Simulation summary

freestanding ZrO2 membrane with (111) faces and 5 cation layers, derived from the monoclinic P21/c polymorph, 2 O replaced by NH on each surface per 49 Å² cell; r2SCAN+rVV10 (remark: not checked against measurements); surface stress f along the 7.33 Å cell axis (f > 0 for tension) 3.78 N/m; surface stress in the in-plane direction orthogonal to the 7.33 Å edge of the surface cell (positive values tensile) 1.63 N/m; magnitude of the surface stress fxy (x along the 7.33 Å cell edge) 1.38 N/m